Simulation summary

We ran r²SCAN+rVV10 on a perovskite superlattice with SrTiO3 and SrSnO3 layered parallel to the (110) plane (m = 1 and n = 1 cation layers, stress σ = 0, P21) (remark: not checked against measurements) and found that its oxygen character of the valence-band-edge states is 0.97, its relative contribution of Ti orbitals to the CB edge is 0.82 and its relative contribution of O orbitals to the CB edge is 0.14.
When anatase TiO2 with 1 Ga for Ti and 1 V for Ti in 16 formula units (lowest arrangement found, stress-free, space group P1) is calculated with r²SCAN+rVV10 (remark: not checked against measurements), the oxygen character of the valence-band-edge states is 0.97, the relative contribution of V orbitals to the CB edge is 0.55, the relative contribution of Ti orbitals to the CB edge is 0.31 and the relative contribution of O orbitals to the CB edge is 0.14.
When halite-structure MgO with 2 Zr plus 4 Li on the Mg sublattice, 16 formula units per cell (minimum-energy configuration among those examined, no residual stress, sp. gr. C2/m) is calculated with r²SCAN+rVV10 (remark: not checked against measurements), the oxygen character of the valence-band-edge states is 0.96, the relative contribution of Zr orbitals to the CB edge is 0.72 and the relative contribution of O orbitals to the CB edge is 0.26.
We ran r²SCAN+rVV10 on rutile TiO2 codoped with 1 Sc_Ti and 1 Sb_Ti per 16 f.u. (lowest-energy supercell configuration found, free of stress, orthorhombic Fmm2) (remark: not checked against measurements; its symmetry isn't settled) and found that its oxygen character of the valence-band-edge states is 0.97 and its relative contribution of Ti orbitals to the CB edge is 0.95.